First-principles data

Task: estimate the LAK result for BaSrRuCdO₆ in Cm.
Answer: density of states within about 0.4 eV of the Fermi level 0.359 states/eV per atom, spin polarisation near the Fermi level 96.67 % and largest spin moment on one atom 1.573 μB

Task: estimate the MS1 result for Ba₂Sr₂InGa₃Al₄ in I4mm.
Answer: density of states within about 0.4 eV of the Fermi level 0.299 states/eV per atom

Task: estimate the vdW-DF3-opt1 result for V₂S (vanadium sulfide) in P4/nmm.
Answer: density of states within about 0.4 eV of the Fermi level 0.727 states/eV per atom

Task: estimate the DFT-PBEsol result for MgZnY₄Sc₂N₂ in I4/mmm.
Answer: density of states within about 0.4 eV of the Fermi level 0.703 states/eV per atom, shear modulus (Hill average) 60.38 GPa, Young's modulus (Hill average) 147.3 GPa, highest zone-centre vibration of the computed cell 495.8 cm⁻¹, Poisson's ratio (Hill average) 0.220 and longitudinal speed of sound in a polycrystal 6.024 km/s

Q: What does DFT (r2SCAN) give for Sr₂LaFeRu₂O₉ in P-3m1?
A: The density of states within about 0.4 eV of the Fermi level is 0.186 states/eV per atom, the spin polarisation near the Fermi level is -97.59 %, the highest zone-centre vibration of the computed cell is 718.4 cm⁻¹ and the largest spin moment on one atom is 3.855 μB.

Q: What does DFT-PBEsol give for AlB2-type HfB₂?
A: The density of states within about 0.4 eV of the Fermi level is 0.101 states/eV per atom, the Drude plasma energy (mean over directions) is 4.729 eV, the Drude plasma energy (in the basal plane) is 4.797 eV, the Drude plasma energy (along c) is 4.588 eV, the resistivity times mean free path, ρλ (mean over directions) is 21.62 10⁻¹⁶ Ω m² and the resistivity times mean free path, ρλ (in the basal plane) is 20.94 10⁻¹⁶ Ω m².

Task: estimate the MS-PBEl result for HfIr3 in Pm-3m.
Answer: density of states within about 0.4 eV of the Fermi level 0.698 states/eV per atom

Q: What does DFT-PBEsol give for NbV₂S₃ (niobium vanadium sulfide) in R32?
A: The density of states within about 0.4 eV of the Fermi level is 0.719 states/eV per atom, the shear modulus (Hill average) is 118.4 GPa, the Young's modulus (Hill average) is 293.7 GPa, the highest zone-centre vibration of the computed cell is 423.0 cm⁻¹, the energy of mixing from NbS and VS in the P-6m2 structure is 26.12 meV/atom and the Poisson's ratio (Hill average) is 0.240.